First-principles data

* ordered Na0.5Li0.5Se (space group P3m1, No. 156), ordered P3m1 structure with 25% unlike-atom pairs: PET-OMat-S (machine-learned potential) ΔE relative to the P3m1 ordered structure (50% unlike pairs) 1.534 meV atom⁻¹
* TiSi3O8 (space group P-3m1), P3m1 order with 20% unlike pairs: MACE-MPA-0+D3(BJ) (machine-learned potential) ΔE relative to the P3m1 ordered structure (50% unlike pairs) 6.431 meV atom⁻¹